Simulation summary

## Cu₃ScS₃ (P3̄1m)
r2SCAN meta-GGA results
density: 4.86 g/cm³
energy above competing phases: 14 meV/atom
cohesive energy: 4.45 eV/atom

## CuWPN₄ (I4̄)
GGA-PBE results
density: 6.30 g/cm³
energy above competing phases: 162 meV/atom
cohesive energy: 5.31 eV/atom

## Gd₂MnO₅ (C2/m)
GGA-PBE results
density: 7.02 g/cm³
energy above competing phases: -28 meV/atom
cohesive energy: 6.22 eV/atom

## MnCuSb (F4̄3m)
r2SCAN meta-GGA results
density: 7.08 g/cm³
energy above competing phases: 28 meV/atom
cohesive energy: 3.35 eV/atom
states at Fermi level: 0.07 per eV per atom

## CoWN₂ (R3m)
r2SCAN meta-GGA results
density: 11.64 g/cm³
energy above competing phases: 52 meV/atom
cohesive energy: 5.87 eV/atom

## Li₂BaPb (Pmmn)
r2SCAN meta-GGA results
density: 5.09 g/cm³
energy above competing phases: -35 meV/atom
cohesive energy: 2.54 eV/atom
states at Fermi level: 0.08 per eV per atom

## Cs₄CuO₃ (C2/m)
r2SCAN meta-GGA results
density: 4.80 g/cm³
energy above competing phases: 93 meV/atom
cohesive energy: 2.95 eV/atom
states at Fermi level: 0.09 per eV per atom

## SrCeN2 (R-3m)
r2SCAN meta-GGA results
density: 6.04 g/cm³
energy above competing phases: 111 meV/atom
cohesive energy: 5.12 eV/atom